DFT results

## W3 supported on Si(100)-2×1 saturated with NH₂ and H (one of each per dimer, all NH₂ on the same side of the row), minimum-energy geometry found, adsorbate–surface reaction allowed
DFT (PBEsol) results
remark: the same calculation in r2SCAN+rVV10 missed its lab check; an atom lies within the surface; includes the cost of raising sunken adatoms to the surface; it reacts with the surface, and a lower structure may well be missing
binding energy per atom against isolated adatoms (positive if bound): 1.09 eV

## a 5-atom Sn cluster on bare TiN(100), lowest form found, unreacted with the surface
RPBE results
remark: the same calculation in r2SCAN+rVV10 missed its lab check; a larger cell may hold a lower, longer shape; the program warned about an electronic state
binding energy per atom against isolated adatoms (positive if bound): 0.45 eV
energy to detach one atom as an isolated adatom: 0.98 eV
binding energy per atom against free atoms (positive if bound): 2.55 eV
energy to split into adsorbed clusters of 3 and 2 atoms: 0.73 eV